Crystal, Space group, Case, Functional, Remark, Result
F on O's site in amorphous In-Zn oxide (In:Zn = 1:1), -, "at an O site originally bonded to Zn at 1.86 Å, Zn at 1.88 Å, In at 2.07 Å", HSE06 hybrid DFT, a learned potential made the glass; not checked against measurements; one site in one model, (+/−) thermodynamic transition level below the conduction band edge -0.63 eV
YCoAl2, Cmcm, "r2SCAN structure, axes a < c < b", LAK, -, "a-axis ρ₀λ figure of merit in the constant-mean-free-path approximation 10.7 ×10⁻¹⁶ Ω m²; resistivity–mean free path product for transport along b, constant-λ approximation 20.0 ×10⁻¹⁶ Ω m²; ρλ along the c axis at constant λ 13.0 ×10⁻¹⁶ Ω m²; ρλ (constant λ, from direction-averaged σ) 13.6 ×10⁻¹⁶ Ω m²"
wurtzite ZnO, P63mc, "Se on O's site, charge +2, atom: O with 1 Se at 1.94 Å and 3 Zn at 2.02 to 2.12 Å, 1.9 Å from the defect", PBEsol ΔSCF on r2SCAN geometries, "such values missed their lab check; less sure, as charge may have moved towards the hole", ΔEB(O 1s) relative to the perfect crystal 1.54 eV
gas-phase dissociation HfMeF2 → HfF2 + CH3, -, -, PBE0-D3(BJ)//ωB97X-D3(BJ), not checked against measurements; the spin-orbit correction may lower a closed shell slightly too much, energy required to break the bond at T = 0 K 3.16 eV
amorphous SiO2 with one OH group to six Si (modelled as Si36O75H6), -, "one H2 molecule, at one cell's lowest site, centred 3.14 Å from the nearest atom of the undisturbed glass, closest contact H to O 2.93 Å, at rest", r2SCAN+rVV10, the glass is a bond-switching model, highest harmonic frequency of the guest (host atoms fixed) 4350 cm^-1; 2nd highest harmonic frequency of the guest (host atoms fixed) 220 cm^-1; 3rd highest harmonic frequency of the guest (host atoms fixed) 180 cm^-1; 4th highest harmonic frequency from the guest-only partial Hessian 160 cm^-1
methylated amorphous SiO2 with 2.8 Si-CH3/nm² and 1.4 OH/nm² (model of SiOCH), -, "tricarbonyl(trimethylenemethane)ruthenium adsorbed on a full inhibitor layer of butyltrihydroxysilane (bound by Si(nBu)(OH)3 → SiC4H11O3* + H*; 2.8 per nm²), 1.45 nm² cell", transition-state theory on rev-vdW-DF2//r2SCAN+rVV10, not checked against measurements; one patch of a glass that a learned potential made; the slab may have a lower form; with estimated vibrations, log10(k_des/s⁻¹) for molecular desorption at 150 °C 12.4
"loss of one H atom from adsorbed CH2C(O)CHC(CH2)O to the Rh(111) surface, leaving CH2C(O)CHC(CH)O* and H*, at an oxygen precoverage of 6.0 atoms per nm²", -, 1.01 nm² cell, RPBE//rev-vdW-DF2, -, "barrier height from the adsorbed reactant to the transition state 1.14 eV; reverse barrier height, Eb,rev, from products at infinite separation on the surface 0.37 eV; change in transition-state energy from the clean surface, with both energies relative to the gas 1.25 eV"
regular Hf–O bond near the interface between amorphous InGa3Zn2O8 and amorphous HfO2 on top of it, -, "3.0 Å into the amorphous HfO2 from interface 1, total charge 0, reaction: Hf-O + H2 → Hf-H + H-O", HISS, one path at one site in one model; the products have a lower arrangement; not checked against measurements, energy of the transition state relative to the final state 0.38 eV
Si dangling bond (backed by three C) with added SH near the interface of SiO2 on the polar faces of 4H-SiC, -, "0.8 Å into the 4H-SiC from interface 1, the Si face, (0001), of 4H-SiC against SiO2", r2SCAN meta-GGA, one site in one model; shallow levels aren't counted; a lower structure may be missing; the passivant also bonds to other atoms, stable net charge throughout the forbidden gap of the 4H polytype of SiC 0.00 e
clean molybdenum (110) surface, -, "full inhibitor layer of (diethylamino)trimethylsilane (bound by SiMe3(NEt2) → C4H10N* + SiC3H9*), 1.54 nm² cell, 1.3 molecules per nm²", r2SCAN+rVV10, -, mean N–Mo bond distance between adsorbate and surface 2.22 Å; mean Bader (QTAIM) charge of a molecule's largest adsorbed fragment -0.61 e; dipole moment change per cell with respect to the uninhibited surface (positive end outward = positive) 1.32 e Å
Ti-N bond-breaking reaction in wet etching of an oxidized titanium nitride surface (modeled as the cluster Ti(OH)3-NHTi(OH)3) by aqueous HBr, -, "3 further explicit waters, etchant at 1 mol/L, its parts already together, a path on which the metal first binds the new group", B3LYP-D4/C-PCM, "this method missed its lab check; the metal has fewer neighbors than in many solids, so may react far more easily than its film; the metal may hold too few waters; ωB97M-V's barriers on metals are below measured ones; forms with a further bridge, which can be much lower, were left out", ΔG at 25 °C from the lower to the upper of the two points defining the ωB97M-V barrier 34.3 kJ/mol
amorphous In-Zn mixed oxide with a molar In-to-Zn ratio of 1:3, -, "Zn atom (bonded to 5 O at 1.92 to 2.17 Å), defect-free, quenched sample 3", LAK on r2SCAN geometries, such values missed their lab check; a learned potential made the glass, zinc-67 quadrupolar coupling C_Q -11.0 MHz
beta-Ga2O3, C2/m, "N on O's site, threefold (two tetrahedral Ga neighbors) O site, charge -1, no free-carrier scattering, 1e20 defects/cm³, averaged over directions", PBEsol (partly with r2SCAN force constants) + T-matrix and Boltzmann transport, the same calculation in r2SCAN missed its lab check on dopants that give free carriers; the defect's scattering is probably a little low, lattice contribution to thermal conductivity at room temperature including boundary scattering with Lb = 20 nm 5.61 W/(m·K); lattice contribution to thermal conductivity at room temperature including boundary scattering with Lb = 100 nm 9.12 W/(m·K); lattice contribution to thermal conductivity at room temperature including boundary scattering with Lb = 1000 nm 13.7 W/(m·K)
the reaction Ir(CH2CHCH2)(CO)3* → Ir(CH2CCH2)(CO)3* + H* on Ir(111), -, -, optB88-vdW//rev-vdW-DF2, this method puts whole depositions too far uphill; a bond is so stretched that an adsorbate may be little more than its pieces; a ligand is bound by another atom than usual, reaction energy for separately adsorbed reactants and products -0.25 eV
gas-phase reaction PI3 → PI2 + I, -, -, a collision-limit estimate on CCSD(T)//PBE0-D3(BJ), not checked against measurements, "upper-bound log10 k(p→∞) at 200 °C, with k in s⁻¹ -2.6; upper-bound log10 k(p→∞) at 300 °C, with k in s⁻¹ 0.8; upper-bound log10 k(p→∞) at 400 °C, with k in s⁻¹ 3.2"
Ca/Hf co-doped rocksalt AlN with 4.17% Ca and 4.17% Hf on the cation sites, -, "stress-free, one quasi-random Al44Ca2Hf2N48 cell", DFT (PBEsol), the same calculation in r2SCAN+rVV10 missed its lab check, "energy difference from the wurtzite phase, E − E_wurtzite 201.0 meV per formula unit"
low-density non-crystalline InGaZnO4 (mass density 5.24 g/cm³), -, "O atom (bonded to 1 In and 2 Zn; 2.50 Å from the defect) at interstitial H (charge -1; as H on metal; nearest metals Zn at 1.7 Å, Zn at 1.8 Å, Zn at 2.9 Å, In at 3.0 Å and Ga at 3.6 Å)", r2SCAN meta-GGA, "not checked against measurements; a learned potential made the glass; usually not the lowest form at this charge; includes a lasting rearrangement of the glass; without the cell's charged background, about 0.2 eV higher per unit of positive charge; with the core hole its sign may differ", "O 1s binding energy shift without final-state effects, relative to the O average in the defect-free film -0.71 eV; initial-state O 1s core-level binding energy shift relative to the same atom in the defect-free structure -0.41 eV"
single Sb atom adsorbed on a suspended 2H-MoSe2 monolayer, -, -, rev-vdW-DF2, not checked against measurements, uncharged defect formation energy with solid antimony as the reservoir 2.56 eV
dissociative ionization of gas-phase MnOBr by electron impact to give MnO⁺ + Br + 2e⁻, -, -, B2GP-PLYP-D3(BJ)//ωB97X-D3(BJ), not checked against measurements, thermochemical threshold Eth(0 K) 11.72 eV
a-HfO2 with a surface OH coverage of 6.7 per nm², -, "reaction O-H* + Hf(MeCp)2Me(OMe) → O-Hf(MeCp)2(OMe)* + CH4 (Hf(MeCp)2Me(OMe) = methoxo(methyl)bis(methylcyclopentadienyl)hafnium) at a full inhibitor layer of butylphosphonic acid (bound by BuPO3H2 + OH* → PC4H10O3* + H2O; 3.3 per nm²), less one molecule per cell,, 1.19 nm² cell", HSE06-D3(BJ)//r2SCAN+rVV10, "not checked against measurements; a product has no bond to the surface, and might desorb; a surface atom is drawn up, over an unknown barrier; one patch of a glass that a learned potential made; the separated products may be too high", "ΔE, separated reactants → separated products -1.99 eV"
gas-phase reaction GaMe2(NMe2) → GaHMe2 + MeN=CH2, -, -, ωB97M(2)//PBE0-D3(BJ), not checked against measurements, "ΔH‡ (298 K), one step 167.9 kJ/mol"
Si-I, -, "C_{Si}–Zn_{Si} complex, net spin 1 μB at charge -1 and 0 μB at charge -2", HISS, "from an extrapolated curve; such barriers missed their lab check, and real ones can be far lower", classical hole capture barrier at charge -2 from the configuration coordinate diagram 1.02 eV
Ta-site Ge in amorphous TaN, -, mean over sites, RPBE on r2SCAN geometries, not checked against measurements; a learned potential made the glass; some hops don't start from their lowest state; some hops end in hardly any well; the glass settled further at some sites; sites were chosen for an easy hop of the host's atom, migration barrier into a neighboring Ta vacancy 0.37 eV
[Ce(C2H4NO2)(H2O)7]²⁺ = [Ce(C2H4NO2)(OH)(H2O)5]⁺ + H2O + H⁺ (aqueous), -, "ligand, in any protonation state: glycinate", r2SCAN-D4/SMD//B3LYP-D4 with no outer waters and a literature proton hydration energy, "the same calculation in ωB97M-V/SMD missed its lab check; the method's mean absolute error on like measurements is 4.0 log units; Ce's f orbital was held fixed, which can move it by several kJ/mol", acid ionization constant (pK_a) at 25 °C 8.3
gas-phase dissociation BMeF⁺ → BMe + F⁺, -, -, ωB97M-V//ωB97X-D3(BJ), not checked against measurements, ΔE_diss(0 K) 16.54 eV
gas-phase dissociative electron attachment e⁻ + SiMe2I → SiMeI⁻ + CH3, -, -, r2SCAN-D4//ωB97X-D3(BJ), not checked against measurements, thermochemical threshold Eth(0 K) 1.14 eV
I loss from TiI4* to form TiI3* and I* on the Si-terminated (111) facet of C54-type TiSi2 already bearing 17.6 Ti adatoms per nm², -, 1.36 nm² cell, RPBE//rev-vdW-DF2, -, "transition-state level on the energy profile, with the gas-phase reactant as zero -4.46 eV"
reaction SCl⁺(g) → S⁺(g) + Cl(g), -, -, ωB97M-V//ωB97X-D3(BJ), not checked against measurements, ΔE_diss(0 K) 3.81 eV
the 180° domain wall on (31-40) in wurtzite GaN, -, "an IDB* with a kink every 3½ cells, whose step moves those kinks", DFT (PBEsol), not checked against measurements, areal energy density of the domain wall 355.3 mJ/m²; domain-wall motion barrier per unit wall area 147.3 mJ/m²; change in polarization across the domain wall 267.6 μC/cm²
"SiH(ads) layer on HfSi(210) (Si-term., b < c < a)", -, 1.07 nm² cell, RPBE//rev-vdW-DF2, not checked against measurements, "average formation energy per adsorbate with respect to SiH4 and H2 gases, 14.0 adsorbates/nm² 0.14 eV; average formation energy per adsorbate with respect to SiH4 and H2 gases, 15.0 adsorbates/nm² 0.22 eV"
H2S on TiN(111) capped by 1 ML F in the N lattice sites of the next layer, -, "coverage 1.08 per nm², intact", r2SCAN+rVV10, an idealized termination, "E_def,surf 0.00 eV; distortion energy of the adsorbate, E_dist,ads 0.00 eV; interaction energy of adsorbate and substrate frozen in their adsorbed geometries -0.16 eV; nonlocal correlation contribution to the adsorption energy (dispersion) -0.11 eV; ΔZPVE upon adsorption 0.03 eV; highest harmonic vibrational frequency of the adsorbate 2709 cm^-1"
gaseous tetrakis(dimethylamino)germane (Ge(NMe2)4), -, "N atom (bonded to 2 C and Ge; one of 4 alike), isolated molecule", HSE06 ΔSCF on r2SCAN+rVV10 geometries, -, binding energy Eb of the nitrogen 1s level with respect to the vacuum level on a scale anchored to one measured peak 403.65 eV; nitrogen 1s core-electron binding energy shift (ΔCEBE) from N bonded to 3 H in gaseous NH3 -1.87 eV